Simulation summary

Within LDA, a neutral sulfur-site vacancy (site 4 of 4) in orthorhombic W2MoVS8 (Imm2, no. 44) (supercell of 24 atoms) is found to have a mean density of states in a window of roughly ±0.4 eV centred on EF of 0.292 states/eV per atom, a net spin magnetization integrated over the cell of 0.002 μ_B and a largest on-site spin moment of 0.001 μ_B.

a (001)-oriented orthorhombic Sc2SbSe surface (Pmmn, no. 59) (20.7 Å slab) was studied in r²SCAN, where its E_surf equals 1.03 J m⁻².

tetragonal Hf2RhAu3 (P4mm, no. 99) was studied in HISS, where its mean density of states in a window of roughly ±0.2 eV centred on EF equals 0.313 states/eV per atom.

A neutral silicon-on-tin antisite defect (next to 4 Si) in monoclinic Sn2Ge3Si7 (Pm, no. 6) (supercell of 24 atoms) was studied in r²SCAN, where its avg. 1NN radial relaxation around the defect (+ outward, − inward) equals -0.171 Å and its maximum atomic displacement in the host lattice equals 0.186 Å.

A (100) surface slab of MgAg2Cu (~10 Å thick ({110} of the parent tetragonal lattice), outermost Ag replaced by Cd) was studied in HSE06, where its calculated energy band gap equals 0.00 eV.

A tellurium dopant on a copper site in 2H-copper(I) aluminate (P63/mmc, no. 194) (substituted fraction x = 1/8) was studied in WC (remark: doubtful), where its net spin magnetization integrated over the cell equals 0.017 μ_B and its largest on-site spin moment equals 0.003 μ_B.

A neutral molybdenum-site vacancy in monoclinic molybdenum(IV) bromide (C2/m, no. 12) (supercell of 30 atoms) was studied in r2SCAN+rVV10 (remark: doubtful: the cell, or its vacuum, may be too small for this result), where its avg. 1NN radial relaxation around the defect (+ outward, − inward) equals 0.169 Å and its maximum atomic displacement in the host lattice equals 0.744 Å.

Within HSE06, a zinc dopant on a gallium site in trigonal In5GaP2As4 (P3m1, no. 156) (substituted fraction x = 1/4) is found to have a calculated largest eigenvalue gap in the neighborhood of the Fermi level of 0.630 eV and a calculated HOMO-LUMO gap of 0.000 eV.